Rb2RhCo2S4 in Fmmm | PBEsol | maximum atom-resolved spin moment 1.048 μB